DFT results

According to DFT (PBEsol), a Si-for-Al substitution (SiAl) (4-fold site) in Ba4CaInAl5 intermetallic (P-6m2) (1 in 20) has a DOS within ~0.4 eV of E_F of 0.611 states/eV per atom.

According to r2SCAN meta-GGA, a neutral vacant Ga site (VGa) (4-fold site) in La2Pd4Ga3Al intermetallic (P-4m2) (30-atom cell) has a mean radial shift ⟨Δr⟩ of the defect's first neighbours (negative if inward) of -0.180 Å and a largest displacement of a host atom of 0.186 Å.

According to HSE06 hybrid DFT, the (010) surface plane of Ag2Nb3Se6Te (Amm2) (5.1 Å film) has a calculated band-gap energy of 0.0 eV.

According to r2SCAN meta-GGA, the (100) surface plane of NaIBr3 (P-1) (11.1 Å film) has an ionization energy of 6.5 eV.